First-principles data

compound & symmetry & system & method & remark & a_iso(¹⁴N) [MHz] & dipolar hyperfine coupling T of ¹⁴N (A∥ = A_iso + 2T) [MHz] \\
\hline
wurtzite aluminum nitride & P63mc, #186 & Ni dopant on an Al site, charge -2, spin 1/2, about Cs symmetry, nucleus: N with 3 Al at 1.81 to 1.83 Å and 1 Ni at 2.07 Å, 2.07 Å from the atom with the most spin, mean of 2 alike & r²SCAN on HSE06 geometries & in a test radical the isotropic part was over 25% off the all-electron value & 3.04 & 1.28 \\